Simulation summary

wurtzite AlN in P63mc, Ga on Al's site next to a vacancy of N, charge 0, spin 1/2, about C1 symmetry, nucleus: Al with 3 N at 1.89 to 1.91 Å, 2.96 Å from the atom with the most spin
functional: HSE06
remark: rough, as it's sensitive to the k-mesh; the isotropic part lacks core polarization
principal ²⁷Al hyperfine value (smallest in size): -21.1 MHz
principal ²⁷Al hyperfine value (middle in size): -31.3 MHz
principal ²⁷Al hyperfine value (largest in size): -32.8 MHz

sapphire (Al<sub>2</sub>O<sub>3</sub>), gallium-copper pair (Ga<sub>Al</sub>–Cu<sub>i</sub>), charge 0, spin 1/2, about C3 symmetry, nucleus: Al with 6 O at 1.85 to 2.00 Å, 2.79 Å from the atom with the most spin, mean of 3 alike
functional: HSE06
remark: this charge is never the stable one; the isotropic part lacks core polarization
principal ²⁷Al hyperfine value (smallest in size): -1.64 MHz
principal ²⁷Al hyperfine value (middle in size): -2.83 MHz
principal ²⁷Al hyperfine value (largest in size): -3.13 MHz